When an m-Hf₀.₅Zr₀.₅O₂ (010) slab in vacuum (P21/c, 2 cation layers) (plane-by-plane Hf/Zr ordering, uncovered surfaces) is calculated with HSE06 on r²SCAN+rVV10 geometries (remark: not checked against measurements; it may have no barrier to the lower form; only metastable; the k-mesh can miss a band edge), the ionisation energy (face with the higher vacuum level) is 8.28 eV, the ionisation energy (face with the lower vacuum level) is 8.04 eV, the electron affinity (face with the higher vacuum level) is 3.59 eV, the electron affinity (face with the lower vacuum level) is 3.36 eV and the calculated band gap (counting any surface states) is 4.7 eV.
We ran HSE06 on a substitutional cadmium impurity at the silicon site in alpha-Si₃N₄ [P31c] (substitutional on Wyckoff letter c (multiplicity 6), nitrogen coordination number 4, mean neighbour distance 1.73 Å) (remark: this charge state isn't settled) and found that its distance from the Cd atom to its nearest neighbour, N (charge +2) is 2.21 Å, its displacement of the Cd atom from the lattice site (charge +2) is 2.58 Å, its distance from the Cd atom to its nearest neighbour, N (charge 0) is 2.03 Å, its displacement of the Cd atom from the lattice site (charge 0) is 0.07 Å, its distance from the Cd atom to its nearest neighbour, N (charge -1) is 2.04 Å and its displacement of the Cd atom from the lattice site (charge -1) is 0.06 Å.
We ran ωB97X-D3(BJ) on gaseous GeMe2 (name: dimethylgermanium) (remark: a structure keeps a stray imaginary mode) and found that its Ge-C distance (center to ligand) is 1.990 Å and its C-Ge-C angle is 95 degrees.
When the reaction Mo(CO)6 → Mo(CO)5* + CO on amorphous Ta₂O₅ surface bearing 4.7 OH groups per nm² (1.27 nm² supercell) is calculated with HSE06-D3(BJ)//r²SCAN+rVV10 (remark: not checked against measurements; one patch of a glass that a learned potential made; the slab has a lower form), the reaction energy (from the separated reactants to the adsorbed products) is -0.45 eV, the reaction energy (from the separated reactants to the separated products) is -0.10 eV and the desorption energy of the gaseous product is 0.35 eV.
When the Cl⁻ + TaCl(OH) dissociation channel of isolated TaCl₂(OH)⁻ is calculated with ωB97M-V//ωB97X-D3(BJ) (remark: not checked against measurements; a ground state's spin is unsure), the dissociation energy at 0 K is 2.36 eV.
When an O atom (bonded to 1 In, 1 Ga and 1 Zn at 1.83 to 2.12 Å) in amorphous In-Ga-Zn-O (In:Ga:Zn = 2:1:1) (pristine structure from quench run 2) is calculated with HSE06 on r²SCAN geometries (remark: such values missed their lab check; a learned potential made the glass), the quadrupole coupling C_Q of ¹⁷O is 5.19 MHz.
When the gas-phase reaction TeH(OSiMe3) → TeH + OSiMe3 is calculated with a collision-limit estimate on ωB97M(2)//PBE0-D3(BJ) (remark: not checked against measurements; spin-orbit coupling is treated only roughly), the log10 of an upper bound on the high-pressure rate constant in s⁻¹ (200 °C) is -11.9, the log10 of an upper bound on the high-pressure rate constant in s⁻¹ (300 °C) is -6.8 and the log10 of an upper bound on the high-pressure rate constant in s⁻¹ (400 °C) is -3.2.
When aqueous [Fe(CN)6]⁴⁻ (octahedral, singlet, ligand bound by 6 C; ligand, in any protonation state: cyanide) is calculated with ωB97M-V/SMD//B3LYP-D4 with no outer waters, the Wiberg bond order from Fe to the ligand's C is 0.50.
When a hole-induced peroxide defect (self-trapped holes, net charge +2) in amorphous InGaZnO₄ generated by melt quenching at 3 K/ps (in the few-Å vicinity of a VBM O atom, initially threefold coordinated (Zn 1.86 Å, In 2.03 Å, In 2.10 Å)) is calculated with DD-PBE0 (remark: a learned potential made the glass; not checked against measurements, and a related check on crystals missed; a single hole may be bound too weakly; one site in one model), the effective correlation energy U is -1.35 eV.
When a substitutional boron atom adjacent to a substitutional aluminum atom in c-Si (charge -1, spin 1/2, about C3v symmetry, nucleus: Si with 4 Si at 2.36 to 2.37 Å, 6.11 Å from the atom with the most spin, mean of 3 alike) is calculated with DD-PBE0 on HSE06 geometries (remark: probably depends on the cell's size), the net spin on the atom (in its Voronoi cell) is 0.016 electrons.
When the gas-phase dissociation SiCl2(OiPr)⁺ → SiCl2 + OiPr⁺ (rearranged) is calculated with ωB97M-V//ωB97X-D3(BJ) (remark: not checked against measurements), the dissociation energy at 0 K is 1.57 eV.
When HI* + * → H* + I* on Si-terminated TaSi₂(10-12), with * a surface site is calculated with rev-vdW-DF2, the I-H distance in the transition state (breaking bond) is 1.77 Å, the magnitude of the transition state's imaginary frequency (rigid slab) is 31 cm-1, the net Bader charge on the adsorbate in the transition state is -0.22 e and the zero-point correction to the forward barrier is -0.02 eV.
We ran rev-vdW-DF2 on C in place of one Ni atom 1.6 Å below the Ni/Si-terminated NiSi(010) surface (axes b < a < c, C relaxes off the site) and found that its height of C above the clean surface's top atoms is 0.07 Å, its displacement of C from the lattice site is 1.76 Å, its distance from C to the nearest Si is 1.82 Å, its distance from C to the nearest Ni is 1.98 Å, its Bader charge of C is -2.08 e and its largest displacement of a host atom is 0.58 Å.
When the Cl_Si defect 3.1 Å beneath the Ni-terminated (100) surface of δ-Ni₂Si (lattice parameters b < a < c) is calculated with BEEF-vdW on rescaled rev-vdW-DF2 geometries (remark: the same calculation in rev-vdW-DF2 missed its lab check on pure metals; reference state: metastable, as a structure with a displaced host atom lies lower), the segregation energy (from the like site 3.5 Å deep, negative if this site is favored) is 0.17 eV.
When hydrogen at an interstitial site adjacent to an oxygen monovacancy in alpha-quartz GeO₂ [P3₁21] (most stable geometry for each charge state) is calculated with HSE06 (remark: not checked against measurements), the relaxation volume (charge +1, Fermi level at the valence band top) is -12.0 Å³, the relaxation volume (charge +1, Fermi level at the conduction band bottom) is -3.0 Å³, the slope of the formation energy with tensile biaxial strain in the (001) plane (charge +1, Fermi level at the valence band top) is 49 meV/%, the slope of the formation energy with tensile strain under uniaxial stress along [100] (charge +1, Fermi level at the valence band top, minimum over orientations) is -1 meV/% and the slope of the formation energy with tensile strain under uniaxial stress along [100] (charge +1, Fermi level at the valence band top, maximum over orientations) is 34 meV/%.
When gaseous AlMe3(PMe3) (name: trimethyl(trimethylphosphine)aluminium) is calculated with ωB97X-D3(BJ), the zero-point energy is 6.040 eV.
When Ge (Fd-3m) is measured, the defect level below the conduction band is 0.3 eV (for Te, double donor, second ionization) and the defect level below the conduction band is 0.3 eV (for Te, double donor, deeper level). When a substitutional tellurium atom in Ge-I is calculated with HSE06 (remark: an unsure finite-size correction; spin-orbit coupling matters here, and is left out; this method missed its lab check), the transition level above valence band (+2/+1) is 0.53 eV and the transition level below conduction band (+2/+1) is 0.22 eV.
When the gas-phase reaction H2O + Si(NH2)(OSiH3)3 → NH3 + Si(OH)(OSiH3)3 (second reactant: a molecular model of an amino group on oxide; surface modeled: silicon oxynitride) is calculated with ωB97M-V//ωB97X-D3(BJ) (remark: not checked against measurements), the reaction enthalpy at 298 K is -42.6 kJ/mol, the Gibbs energy of reaction at 100 °C and 1 bar is -43.4 kJ/mol, the Gibbs energy of reaction at 200 °C and 1 bar is -43.2 kJ/mol, the Gibbs energy of reaction at 300 °C and 1 bar is -42.9 kJ/mol and the Gibbs energy of reaction at 400 °C and 1 bar is -42.5 kJ/mol.
We ran DD-RSH-CAM on Ru on Al's site in In3AlAs4 [P-43m] (an ordered alloy) and found that its highest stable charge is 1 e and its lowest stable charge is -1 e.
We ran transition-state theory on rev-vdW-DF2//r²SCAN+rVV10 on the reaction MoOCl3* + H2 → MoHOCl2* + HCl on amorphous Al₂O₃ at 7.2 OH per nm² with surface O-MoOCl₃* formed via O-H* + MoOCl₄ → O-MoOCl₃* + HCl (supercell area 1.11 nm², p_gas = 10 Pa) (remark: not checked against measurements; one patch of a glass that a learned potential made; the slab has a lower form) and found that its Arrhenius activation energy of the reaction from the adsorbed state (250 °C) is 0.99 eV, its log10 of the rate constant of the reaction from the adsorbed state in s⁻¹ (250 °C) is 1.6, its log10 of the reverse rate constant in s⁻¹ (250 °C) is 10.0, its Arrhenius activation energy of desorption of the gaseous product (250 °C) is 0.30 eV, its log10 of the rate constant of desorption of the gaseous product in s⁻¹ (250 °C) is 12.5 and its log10 of the reaction probability per collision (250 °C) is -12.0.
When gaseous InF3(NHMe2) (name: (dimethylamine)trifluoroindium) is calculated with binary-encounter-Bethe (BEB) theory on Hartree-Fock orbitals with an ωB97M-V threshold (remark: not checked against measurements), the total electron-impact ionization cross section at 12 eV is 0.0208 Å², the total electron-impact ionization cross section at 15 eV is 0.235 Å², the total electron-impact ionization cross section at 20 eV is 2.11 Å², the total electron-impact ionization cross section at 30 eV is 6.14 Å², the total electron-impact ionization cross section at 50 eV is 10.7 Å² and the total electron-impact ionization cross section at 70 eV is 12.5 Å².
We ran HSE06 on N-doped m-Hf₀.₅Zr₀.₅O₂ (P21/c), 9.38% of anion sites substituted, with 4.69% compensating O vacancies (0 GPa, Hf₁₆Zr₁₆O₅₅N₆ quasirandom supercell, single configuration) (remark: not checked against measurements) and found that its calculated band gap (counting any defect levels) is 4.7 eV.
When pseudomorphic Zn on bare TiC(100) is calculated with r²SCAN+rVV10, the biaxial misfit strain (positive if stretched) (against bcc (100) at the same volume per atom) is 0.1 %.
We ran ωB97M-V//ωB97X-D3(BJ) on the gas-phase dissociative electron attachment e⁻ + Si(OH)2(OEt)2 → Si(OH)(OEt)2⁻ + OH (remark: not checked against measurements) and found that its thermochemical threshold energy at 0 K is 4.38 eV.
We ran a collision-limit estimate on CCSD(T)//PBE0-D3(BJ) on the gas-phase reaction TeH(CF3) → TeH + CF3 (remark: not checked against measurements; spin-orbit coupling is treated only roughly) and found that its log10 of an upper bound on the high-pressure rate constant in s⁻¹ (200 °C) is -6.2, its log10 of an upper bound on the high-pressure rate constant in s⁻¹ (300 °C) is -2.1 and its log10 of an upper bound on the high-pressure rate constant in s⁻¹ (400 °C) is 0.7.
We ran HSE06 on r²SCAN+rVV10 geometries on polar orthorhombic (Pca21) HfO2 ((111) film at 0% biaxial strain) (remark: not checked against measurements) and found that its calculated band gap is 6.2 eV.
When HfO₂ in the tetragonal P42/nmc structure with Gd replacing 6.25% of the cations, charge-balanced by vacancies on 1.56% of the O sites (in-plane lattice fixed to the polar phase's (111) plane at +3% biaxial strain, most stable orientation of this phase, one Hf₃₀Gd₂O₆₃ special quasirandom structure) is calculated with r²SCAN+rVV10 (remark: the tetragonal cell is distorted, and is tetragonal only on average), the mean Born effective charge of Gd is 3.99 e, the mean Born effective charge of Hf is 5.15 e and the mean Born effective charge of O is -2.58 e.
When N_O in amorphous In-Ga-Zn-O (In:Ga:Zn = 3:1:2) (O site, defect-free cell: d(O–Ga) = 1.88 Å, d(O–Zn) = 2.01 Å, d(O–In) = 2.10, 2.16 Å) is calculated with HSE06 (relaxed in HSE06) (remark: a learned potential made the glass; not checked against measurements, and a related check on crystals missed; one site in one model; may include the glass's own relaxation), the effective correlation energy U is -1.40 eV.
When Al on N's site in wurtzite AlN [P63mc] (charge +3, spin 1/2, about C1 symmetry, nucleus: Al with 2 N at 2.00 to 2.08 Å and 4 Al at 2.31 to 2.61 Å, part of the defect and with the most spin) is calculated with DD-PBE0 on HSE06 geometries (remark: this charge is never the stable one), the quadrupole coupling eQVzz/h of ²⁷Al is 15.9 MHz and the net spin on the atom (in its Voronoi cell) is 0.345 electrons.
When RuCl2 adsorbed on Al-terminated RuAl(100) is calculated with optB88-vdW//rev-vdW-DF2 (remark: the same calculation in rev-vdW-DF2 missed its lab check), the formation energy (against Ru(s), HCl(g) and H2(g)) is -2.11 eV.
We ran r²SCAN+rVV10//rev-vdW-DF2 on the reaction Al(CH3CH(CH2)CH3)(CH3CH(CH3)O)* → Al(CH3CH(CH2)CH3)* + CH3CH(CH3)O* on Al-terminated Al3Ti(110) (remark: this method puts whole depositions too far uphill) and found that its reaction energy (each species adsorbed separately) is 0.39 eV.
We ran r²SCAN+rVV10 on one Ru atom on substrate-free monolayer 1H-MoTe₂ with an isolated O_Te point defect in the top Te sublayer (transition state for permeation through the layer) and found that its height above the sheet's mid-plane is -2.32 Å, its Bader charge of Ru is -0.23 e, its Hirshfeld moment of Ru is 1.09 μB, its net spin moment is 2 μB, its shortest Ru-Mo distance is 2.41 Å and its shortest Ru-Te distance is 2.49 Å.